Si3≡C• dangling bond near the SiO2/4H-SiC polar-face interfaces, model 3, 0.8 Å into the 4H-SiC from interface 2, the C face, (000-1), of 4H-SiC against SiO2, total charge +1, reaction: C-H → bare C + H in a nearby bond; r²SCAN + transition-state theory with a kT/h prefactor (remark: one path at one site in one model; the bonds that change differ from those named; the same calculation in HSE06 missed its lab check); log10 of the zero-point-corrected reverse rate per second (at 125 °C): 4.4; log10 of the zero-point-corrected reverse rate per second (at 400 °C): 8.1
V_O near the SiO2/Si(001) interface, model 2, 1.4 Å into the Si from interface 1, total charge 0, reaction: Si-Si + H2 → Si-H + H-Si; RPBE + transition-state theory with a kT/h prefactor (remark: one path at one site in one model; may include a change elsewhere in the stack; not checked against measurements); log10 of the zero-point-corrected reverse rate per second (at 125 °C): -7.1; log10 of the zero-point-corrected reverse rate per second (at 400 °C): 1.3
oxygen vacancy near the a-SiO2/a-InGaZnO4 interface (model 2), 1.2 Å into the amorphous InGaZnO4 from interface 1, total charge 0, reaction: the O vacancy + H2 → 2 H on its cations; RPBE + transition-state theory with a kT/h prefactor (remark: one path at one site in one model; the products have a lower arrangement; not checked against measurements); log10 of the zero-point-corrected reverse rate per second (at 125 °C): 7.9; log10 of the zero-point-corrected reverse rate per second (at 400 °C): 10.2
V_O near the a-Al2O3/a-InGaZnO4 interface, 6.6 Å into the amorphous InGaZnO4 from interface 2, total charge +2, reaction: H in the O vacancy + H on a nearby anion → the vacancy + H2; HSE06 + transition-state theory with a kT/h prefactor (remark: one path at one site in one model; not checked against measurements); log10 of the zero-point-corrected reverse rate per second (at 125 °C): 5.0; log10 of the zero-point-corrected reverse rate per second (at 400 °C): 8.5
regular Ge–Ge bond near the Ge(001)/GeO2 interface, 1.1 Å into the Ge from interface 1, total charge +1, reaction: Ge-H-Ge → Ge-Ge + H on a nearby anion; HISS + transition-state theory with a kT/h prefactor (remark: one path at one site in one model; more than one step, with one saddle converged; the products have a lower arrangement; not checked against measurements); log10 of the zero-point-corrected reverse rate per second (at 125 °C): -5.1; log10 of the zero-point-corrected reverse rate per second (at 400 °C): 2.5
Si_2O≡Si dangling bond near the interface in Si(001)/SiO2/HfO2, 0.5 Å into the Si from interface 4, the lower (001) face of Si against SiO2, total charge 0, reaction: among the atoms of Si-H + HF, a step that breaks Si-H, O-H and Hf-F and forms Si-F, Hf-H and H-H; RPBE + transition-state theory with a kT/h prefactor (remark: one path at one site in one model; a more direct path may be much lower; not checked against measurements); log10 of the zero-point-corrected reverse rate per second (at 125 °C): -17.4; log10 of the zero-point-corrected reverse rate per second (at 400 °C): -4.8
oxygen vacancy (V_O) in the vicinity of the Si4O5N2/Si(001) interface, 0.3 Å into the amorphous Si4O5N2 from interface 1, total charge 0, reaction: Si-Si + HF → Si-F + H-Si; r²SCAN+rVV10 + transition-state theory with a kT/h prefactor (remark: one path at one site in one model; not checked against measurements); log10 of the zero-point-corrected reverse rate per second (at 125 °C): -19.6; log10 of the zero-point-corrected reverse rate per second (at 400 °C): -6.1
host Hf-O bond close to the interface of an amorphous HfO2 film on amorphous In2O3, 2.0 Å into the amorphous HfO2 from interface 1, total charge 0, reaction: Hf-O + H2 → Hf-H + H-O; r²SCAN + transition-state theory with a kT/h prefactor (remark: one path at one site in one model; an end point may not be fully relaxed; the path dips below its end; the products have a lower arrangement; not checked against measurements); log10 of the zero-point-corrected reverse rate per second (at 125 °C): 8.5; log10 of the zero-point-corrected reverse rate per second (at 400 °C): 10.5